Calculated properties

With DD-r2SCAN, we obtain for the point defect Mn(Si) in 3C-SiC [#216] (N↑ − N↓ equivalent to 4 μB at q = -1 and 5 μB at q = -2) a (-/2-) charge transition level above the VBM of 2.28 eV and a (-/2-) charge transition level below the CBM of 0.32 eV.
Calculations on the Sr(Hf)–W(Hf) pair in monoclinic HfO₂ [#14] (minimum-energy configuration at every charge state) with DFT-r2SCAN (remark: not checked against measurements) yield a (-/2-) charge transition level above the VBM of 3.32 eV, a ∂(ε(-1/-2) − E_VBM)/∂P of 30 meV/GPa and a pressure coefficient of the (-1/-2) transition level relative to the conduction band, as depth below the CBM of -25 meV/GPa.